{"formula": "YSc5Fe10Be2", "sg": "Imm2", "case": "double counting: fixed, bands: pbesol, kelvin: 600", "xc": "PBEsol+DMFT at 600 K with a fixed double counting", "magnetic ions' share of the states at the poorer edge of the gap by DMFT, taken as 0 if there is no gap or a wide band sets it [%]": 0.00}